DFT results

1. Mo6Ni7(10-11) in R-3m, 12.1 Å film: r2SCAN average nearest-neighbor distance 2.428 Å, separation of the film's two opposite outermost atomic planes 11.43 Å, shortest interatomic distance d_min 2.312 Å
2. RhAu4, (101) film, about 10 Å thick ({531} on the underlying cubic axes), with Pt for the outermost Au: PBEsol average nearest-neighbor distance 2.689 Å, vertical height h between the lowest and highest atoms 8.877 Å, substituent–host NN distance in the slab 2.604 Å
3. CsCdInP2(100) in C2/m, 13.7 Å film: HSE06 average nearest-neighbor distance 2.767 Å, separation of the film's two opposite outermost atomic planes 11.15 Å, shortest interatomic distance d_min 2.534 Å
4. IrCoGa2(110) in P4/mmm, 6.3 Å film: r2SCAN average nearest-neighbor distance 2.519 Å, separation of the film's two opposite outermost atomic planes 4.588 Å, shortest interatomic distance d_min 2.473 Å